DFT results

Q: What does HSE06-D3(BJ)//r²SCAN+rVV10 give for an inhibitor layer of trimethoxy(propyl)silane (bound by Si(nPr)(OMe)3 + H* → SiC5H13O2* + CH4O) on OH-terminated amorphous TiO2 (4.1 OH nm⁻²) (cell footprint 1.46 nm²) (remark: r2SCAN+rVV10 missed its lab check on layers' densities and losses; one patch of a glass that a learned potential made; sensitive to the site)?
A: The saturation coverage (until sites run out or further molecules gain over 0.9 eV less than the first) is 2.0 molecules per nm².

Q: What does r²SCAN+rVV10 give for an inhibitor layer of butylsilane (bound by SiH3(nBu) + H* → SiC4H11* + H2) on OH-terminated amorphous HfO2 (6.7 OH nm⁻²) (cell footprint 1.19 nm²) (remark: this method missed its lab check on layers' densities and losses; one patch of a glass that a learned potential made; this layer may not form)?
A: The saturation coverage (until sites run out or further molecules gain over 0.6 eV less than the first) is 4.2 molecules per nm².